Calculations on Ca2SnSe3 [P-3m1, no. 164] with optB88-vdW yield a hole mass (harmonic mean over directions) of 0.328 m_e.

Calculations on BaSrPH [P6_3mc, no. 186] with mBJ (remark: doubtful) yield a hole mass (harmonic mean over directions) of 2.570 m_e.

Calculations on K2PbZrTe4 [P2/m, no. 10] with DFT-r2SCAN yield a hole mass (harmonic mean over directions) of 0.363 m_e.

With r2SCAN+rVV10, we obtain for Sr2TaNO3 [Cmcm, no. 63] (remark: doubtful) a hole mass (harmonic mean over directions) of 0.491 m_e.